First-principles data

Compound  Symmetry  Functional  ΔH_mix relative to RuAl (Pm3̄m) and NiAl (Pm3̄m) [meV per atom]
trigonal NiRu₂Al₃  P3̄m1  MACE-MPA-0 (machine-learned potential)  -29.03